DFT results

Within r²SCAN+rVV10, Cs3Tl2Br7 (No. 139) is found to have an avg. Bader vol. (Cs) of 41.7 Å³, an avg. Bader vol. (Tl) of 22.6 Å³ and an avg. Bader vol. (Br) of 41.3 Å³.
Within r²SCAN+rVV10, CaLa2SnO (P4/mmm) is found to have an avg. Bader vol. (Ca) of 14.7 Å³, an avg. Bader vol. (La) of 25.0 Å³, an avg. Bader vol. (Sn) of 45.2 Å³ and an avg. Bader vol. (O) of 13.4 Å³.